Simulation summary

At the r²SCAN+rVV10 level, Hf0.5Zr0.5O2 in the polar orthorhombic Pca2_1 phase ((011) film at 0% biaxial strain, one quasi-random Hf16Zr16O64 cell, uniform polarization reversal with oxygen crossing the cation planes, through Pbcm) shows a volume per cation site (at the transition state) of 32.69 Å³ and a calculated band gap (at the transition state) of 4.7 eV.
According to r2SCAN meta-GGA, an O atom (bonded to 1 In, 1 Ga and 1 Zn; 3.18 Å from the defect) at an O vacancy (charge 0; the missing O was bonded to 1 Ga and 2 Zn; nearest metals Zn at 1.5 Å, Ga at 1.7 Å, Zn at 1.9 Å, Ga at 3.2 Å and In at 3.6 Å) in a-In–Ga–Zn–O with cation ratio In:Ga:Zn = 1:4:1 (remark: such values missed their lab check; a learned potential made the glass; includes a lasting rearrangement of the glass) has a quadrupole coupling C_Q of ¹⁷O of 3.83 MHz and a field-gradient asymmetry η of 0.56.
According to optB88-vdW//rev-vdW-DF2, *HCOOH → *HCOO + *H on N(CH3)2*-precovered Mo(110), 4.5 N(CH3)2* nm⁻² (1.12 nm² cell) (remark: the same calculation in rev-vdW-DF2 missed its lab check on clean surfaces' barriers; the barrier may be too high, as the path starts above the reactants' lowest state; the layer rearranges into a higher form than its reference, and a lower one may exist) has an energy of the transition state less that on the clean surface, both relative to the gas of 0.40 eV.
According to rev-vdW-DF2, the reaction Ni(acac)2* → Ni(acac)* + acac* on Ni/Si-terminated NiSi(111) precovered with 7.8 Ni per nm² (1.54 nm² cell, acac: acetylacetonate) (remark: this method missed its lab check on clean surfaces' barriers; the surface itself rearranges; DFT didn't follow the whole path; the clean surface's value is doubtful; it binds differently on the clean surface) has an energy of the transition state less that on the clean surface, both relative to the gas of 0.36 eV.